First-principles data

[HSE] Cs2TeBr4Cl2 (I4/mmm): calculated band-gap energy = 2.62 eV
[r²SCAN+rVV10] C20H12N2O4Pb (P-1): energy separation between the two highest valence bands = 0.02 eV
[r²SCAN] barium titanium niobium oxide (Ba3Ti4Nb4O21) (C2/c): E_hull = 0.0 meV per atom, E_coh = 6.68 eV/atom, volumetric mass density = 5.21 g/cm3
[r²SCAN+rVV10] La4N2Se3 (Pnma): shortest La–N distance = 2.30 Å, shortest La–Se distance = 2.97 Å
[r²SCAN] γ-copper molybdate (P-1): C44 = 56.4 GPa, C55 = 45.2 GPa, C66 = 33.9 GPa, C14 = 32.2 GPa, C15 = 1.3 GPa, C16 = -1.0 GPa
[r²SCAN] BaMg3In3 (Pmmn): real part ε1 of the complex permittivity for 633 nm light = -4.4, imaginary part of the relative permittivity at 633 nm = 34
[r²SCAN+U] rubidium strontium chromium fluoride (RbSr2Cr2F11) (I4/mmm): V/N = 15.3 A^3/atom
[r²SCAN+rVV10 shifted to the HSE06 gap] KCaSbI6 (P312): ordinary refractive index at 589 nm = 2.40, refractive index at 589 nm for light polarized along c = 2.36
[r²SCAN] tantalum nickel boride (Ta2Ni3B2) (Cmmm): (ρλ)_max (worst transport axis) = 44.4 ×10⁻¹⁶ Ω m²
[r²SCAN] Mg8Ga2Sn (C2/m): real part ε1 of the complex permittivity for 633 nm light = -16, imaginary part of the relative permittivity at 633 nm = 39
[r²SCAN] lanthanum gold oxide (La3AuO6) (P2/m): ratio of bulk to shear moduli (K/G) = 2.71, speed of longitudinal sound waves = 4.91 km s⁻¹, transverse acoustic velocity = 2.44 km s⁻¹, mean sound speed = 2.74 km s⁻¹, TD = 327 K, κL,min = 0.88 W/mK
[r²SCAN] strontium silver aluminum germanide (Sr2AgAl4Ge3) (P-4m2): DOS at the Fermi level = 0.28 per eV per atom